amorphous In_3W_1Zn_2O_x was studied in r2SCAN (remark: a learned potential made the glass; not checked against measurements), where its share of linked metal-oxygen polyhedra that share a corner equals 77 %, its share of linked metal-oxygen polyhedra that share an edge equals 23 % and its share of linked metal-oxygen polyhedra that share a face equals 0 %.
amorphous In_1Ga_1Sn_1O_x was studied in r2SCAN (remark: a learned potential made the glass; not checked against measurements), where its share of linked metal-oxygen polyhedra that share a corner equals 77 %, its share of linked metal-oxygen polyhedra that share an edge equals 23 % and its share of linked metal-oxygen polyhedra that share a face equals 0 %.
Within r2SCAN, amorphous In_1Ga_1Zn_2O_x (remark: a learned potential made the glass) is found to have a share of linked metal-oxygen polyhedra that share a corner of 83 %, a share of linked metal-oxygen polyhedra that share an edge of 17 % and a share of linked metal-oxygen polyhedra that share a face of 0 %.